LAK on r²SCAN geometries gives an O atom (bonded to 1 In and 3 Ga at 1.95 to 2.24 Å) in amorphous In-Ga oxide (In:Ga = 1:2) (defect-free, quenched sample 6) (remark: such values missed their lab check; a learned potential made the glass) an electric quadrupole coupling constant C_Q of the O-17 nucleus of -2.29 MHz.
r²SCAN+rVV10//rev-vdW-DF2 predicts that O$_2$* → 2 O* over hfac-covered Ir(111) at an hfac density of 1.9 nm⁻² (1.61 nm² cell, hfac: hexafluoroacetylacetonate) (remark: the same calculation in rev-vdW-DF2 missed its lab check on clean surfaces' barriers) has a forward activation barrier from the adsorbed reactant of 0.08 eV and a reverse E$_a$ relative to isolated adsorbed products of 2.56 eV.
PBEsol on rescaled r²SCAN geometries gives S diffusing interstitially in titanium disilicide (TiSi$_2$) [Cmcm, #63] (pathway passes through substitutional S on the Si site, with the Si atom kicked out) (remark: not checked against measurements; an unconverged hop may be higher) an activation barrier for 3D migration neglecting zero-point vibrational energy of 1.40 eV and an activation energy for three-dimensional migration including r2SCAN zero-point energy of 1.37 eV.
PBEsol gives an isolated Ta adatom at the B-type step (triangular microfacet) on Pt(111) (remark: the same calculation in r2SCAN+rVV10 missed its lab check on barriers; the adatom is metastable, as it's lower once it enters or rearranges the surface; a lower route may have been missed) a downhill hopping barrier across the step, from the upper edge of 1.098 eV.